First-principles data

compound, case, theory, remark, result
gaseous Al(O2CH)2, name: bis(formato)aluminium, ωB97X-D3(BJ), -, Al partial atomic charge (Hirshfeld) 0.41 e; Hirshfeld charge on each formato ligand -0.20 e; Hirshfeld atomic spin population of aluminum 0.81; Hirshfeld spin population on each formato ligand 0.10
gaseous AlFI⁻, "singlet, anion of: fluoroiodoaluminium", ωB97X-D3(BJ), -, Al partial atomic charge (Hirshfeld) -0.10 e; F partial atomic charge (Hirshfeld) -0.39 e; I partial atomic charge (Hirshfeld) -0.50 e
gaseous AlCl(OSiMe3)⁻, "singlet, anion of: chloro(trimethylsiloxo)aluminium", ωB97X-D3(BJ), -, Al partial atomic charge (Hirshfeld) -0.08 e; Cl partial atomic charge (Hirshfeld) -0.41 e; Hirshfeld charge on the trimethylsiloxo ligand -0.51 e
gaseous AlMe(PH3)⁺, "doublet, cation of: methyl(phosphine)aluminium", ωB97X-D3(BJ), -, Al partial atomic charge (Hirshfeld) 0.58 e; net Hirshfeld charge on the Me ligand -0.05 e; Hirshfeld partial charge on the phosphine ligand 0.47 e; Hirshfeld atomic spin population of aluminum 0.74; Hirshfeld spin population on the methyl ligand 0.14; Hirshfeld ρ_spin(PH₃) 0.12
gaseous Al(EtCp)Me⁻, "singlet, rearranged, anion of: (ethylcyclopentadienyl)(methyl)aluminium", ωB97X-D3(BJ), -, Al partial atomic charge (Hirshfeld) 0.00 e
gaseous Al(SiH3)2⁺, "singlet, cation of: bis(silyl)aluminium", ωB97X-D3(BJ), -, Al partial atomic charge (Hirshfeld) 0.68 e; Hirshfeld charge on each silyl ligand 0.16 e
gaseous AlBrI2, name: bromodiiodoaluminium, ωB97X-D3(BJ), -, Al partial atomic charge (Hirshfeld) 0.38 e; Br partial atomic charge (Hirshfeld) -0.16 e; Hirshfeld atomic charge of each I -0.11 e
gaseous AlMe2(AsH3)⁺, "singlet, cation of: (arsine)dimethylaluminium", ωB97X-D3(BJ), -, Al partial atomic charge (Hirshfeld) 0.67 e; Hirshfeld charge on each CH3 ligand -0.07 e; Hirshfeld charge on the arsine ligand 0.48 e
gaseous AlH2(OtBu), name: (tert-butoxo)dihydridoaluminium, ωB97X-D3(BJ), -, Al partial atomic charge (Hirshfeld) 0.54 e; Hirshfeld atomic charge of each terminal H bound to the Al centre -0.16 e; Hirshfeld partial charge of the tert-butoxo ligand -0.21 e
gaseous Al(C5Me5)Me2⁻, "doublet, rearranged, anion of: dimethyl(pentamethylcyclopentadienyl)aluminium", ωB97X-D3(BJ), the ion is at best metastable, Al partial atomic charge (Hirshfeld) 0.20 e; Hirshfeld atomic spin population of aluminum 0.64
gaseous AlH3(AsH3)⁻, "doublet, in loosely held pieces, anion of: (arsine)trihydridoaluminium", ωB97X-D3(BJ), -, Al partial atomic charge (Hirshfeld) 0.09 e; Hirshfeld atomic spin population of aluminum 0.11
gaseous AlH2(CF3), name: dihydrido(trifluoromethyl)aluminium, ωB97X-D3(BJ), -, Al partial atomic charge (Hirshfeld) 0.56 e; Hirshfeld atomic charge of each H -0.14 e; q_Hirshfeld(CF3) -0.27 e
gaseous AlF3(NCMe), name: (acetonitrile)trifluoroaluminium, ωB97X-D3(BJ), -, Al partial atomic charge (Hirshfeld) 0.62 e; Hirshfeld atomic charge of each F -0.32 e; Hirshfeld charge on the acetonitrile ligand 0.35 e
gaseous Al(iPr)Cl⁻, "singlet, anion of: chloro(isopropyl)aluminium", ωB97X-D3(BJ), -, Al partial atomic charge (Hirshfeld) -0.14 e; q_Hirshfeld(iPr) -0.45 e; Cl partial atomic charge (Hirshfeld) -0.40 e
gaseous Al(iPr)Cl2⁻, "doublet, anion of: dichloro(isopropyl)aluminium", ωB97X-D3(BJ), -, Al partial atomic charge (Hirshfeld) 0.11 e; q_Hirshfeld(iPr) -0.38 e; Hirshfeld atomic charge of each Cl -0.37 e; Hirshfeld atomic spin population of aluminum 0.74; Hirshfeld spin population on the isopropyl ligand 0.12; Hirshfeld spin population per Cl atom 0.07
gaseous AlH2(PH3), name: dihydrido(phosphine)aluminium, ωB97X-D3(BJ), -, Al partial atomic charge (Hirshfeld) 0.10 e; Hirshfeld atomic charge of each terminal H bound to the Al centre -0.17 e; Hirshfeld partial charge on the phosphine ligand 0.24 e; Hirshfeld atomic spin population of aluminum 0.75; Hirshfeld spin population on each terminal H atom bonded to the central Al 0.04; Hirshfeld ρ_spin(PH₃) 0.16
gaseous AlH2(SiMe3), name: dihydrido(trimethylsilyl)aluminium, ωB97X-D3(BJ), -, Al partial atomic charge (Hirshfeld) 0.39 e; Hirshfeld atomic charge of each terminal H bound to the Al centre -0.17 e; Hirshfeld charge on the trimethylsilyl ligand -0.05 e
gaseous AlOBr⁺, "doublet, cation of: bromooxoaluminium", ωB97X-D3(BJ), -, Al partial atomic charge (Hirshfeld) 1.03 e; O partial atomic charge (Hirshfeld) -0.14 e; Br partial atomic charge (Hirshfeld) 0.11 e; Hirshfeld atomic spin population of aluminum 0.07; Hirshfeld atomic spin population of oxygen 0.93; Hirshfeld atomic spin population of bromine 0.00
gaseous AlBr3(py)⁻, "doublet, anion of: tribromo(pyridine)aluminium", ωB97X-D3(BJ), -, Al partial atomic charge (Hirshfeld) 0.36 e; Hirshfeld atomic charge of each Br -0.29 e; Hirshfeld charge on the pyridine ligand -0.47 e; Hirshfeld atomic spin population of aluminum 0.03; Hirshfeld spin population per Br atom 0.00; Hirshfeld spin population on the pyridine ligand 0.96
gaseous AlBr3(py), name: tribromo(pyridine)aluminium, ωB97X-D3(BJ), -, Al partial atomic charge (Hirshfeld) 0.33 e; Hirshfeld atomic charge of each Br -0.22 e; Hirshfeld charge on the pyridine ligand 0.36 e
gaseous AlH2(OtBu)⁻, "doublet, anion of: (tert-butoxo)dihydridoaluminium", ωB97X-D3(BJ), the ion is at best metastable, Al partial atomic charge (Hirshfeld) -0.06 e; Hirshfeld atomic charge of each terminal H bound to the Al centre -0.24 e; Hirshfeld partial charge of the tert-butoxo ligand -0.46 e; Hirshfeld atomic spin population of aluminum 0.80; lowest spin population from Hirshfeld analysis for a terminal hydrogen attached to the aluminum centre 0.05; maximum Hirshfeld spin population on a single terminal H atom bonded to the central Al 0.06
gaseous AlHMe⁻, "singlet, anion of: hydrido(methyl)aluminium", ωB97X-D3(BJ), -, Al partial atomic charge (Hirshfeld) -0.32 e; Hirshfeld charge of the monatomic H ligand on the Al center -0.28 e; net Hirshfeld charge on the Me ligand -0.41 e
gaseous AlMe2(CH2Ph), name: (benzyl)dimethylaluminium, ωB97X-D3(BJ), -, Al partial atomic charge (Hirshfeld) 0.55 e; Hirshfeld charge on each CH3 ligand -0.19 e; Hirshfeld charge on the benzyl ligand -0.17 e
gaseous AlCl3(NCMe), name: (acetonitrile)trichloroaluminium, ωB97X-D3(BJ), -, Al partial atomic charge (Hirshfeld) 0.41 e; Hirshfeld atomic charge of each Cl -0.25 e; Hirshfeld charge on the acetonitrile ligand 0.33 e